Calculated properties

Calculations on a C atom (in C5H7O2; bonded to O and 2 C; one of 2 alike) of reacted acetylacetone (enol) (split into C5H7O2 (on Zn) and H (on O)) on ZnO(0001) (wurtzite, hydroxylated, 5.6 bridging OH/nm²) (θ = 0.92 nm⁻²) with r2SCAN ΔSCF on r2SCAN+rVV10 geometries (remark: not checked against measurements; the slab has an unscreened polarization field; other products may be lower; less sure, as electrons probably drifted into a level that the hole pulls down) yield a core-level C 1s binding-energy shift (relative to C bonded to O and 2 C in gaseous Hacac, C-O 1.25 Å, C-C 1.43 to 1.50 Å) of -2.44 eV and a final-state (screening) part of the C 1s shift (relative to C bonded to O and 2 C in gaseous Hacac, C-O 1.25 Å, C-C 1.43 to 1.50 Å) of -1.62 eV. With PBEsol ΔSCF on r2SCAN+rVV10 geometries, we obtain for a C atom (bonded to 3 H and C) of intact adsorbed EtSH on Al2O3 (amorphous, bare surface) (θ = 0.90 nm⁻²) (remark: not checked against measurements; one small patch, and a learned potential made the glass; at best metastable, as a reacted form is lower) a core-level C 1s binding-energy shift (relative to C bonded to 3 H and C in gaseous EtSH) of -0.01 eV. Calculations on a C atom (in a molecule with no bond to the surface; bonded to 2 H, N and C) of intact adsorbed BuNH2 on Si(100)-2×1 surface saturated with H–Si–Si–OH dimers, all oriented the same way within a row (θ = 0.85 nm⁻²) with PBEsol ΔSCF on r2SCAN+rVV10 geometries (remark: not checked against measurements; the surface is metastable, as it has a lower form) yield a core-level C 1s binding-energy shift (relative to C bonded to 2 H, N and C in gaseous BuNH2) of -0.89 eV. Calculations on a C atom (in C11H24N3Zr; bonded to H and 2 C; one of 4 alike) of reacted ZrCp(NMe2)3 (turned into C11H24N3Zr (with H from the slab, on Hf and O)) on surface-hydroxylated m-HfO2(001) (7.6 OH_br/nm²) (θ = 0.95 nm⁻²) with r2SCAN ΔSCF on r2SCAN+rVV10 geometries (remark: not checked against measurements; other products may be lower) yield a core-level C 1s binding-energy shift (relative to C bonded to H, 2 C and Zr in gaseous ZrCp(NMe2)3) of -1.26 eV, an initial-state part of the C 1s shift (relative to C bonded to H, 2 C and Zr in gaseous ZrCp(NMe2)3) of -0.11 eV and a final-state (screening) part of the C 1s shift (relative to C bonded to H, 2 C and Zr in gaseous ZrCp(NMe2)3) of -1.15 eV.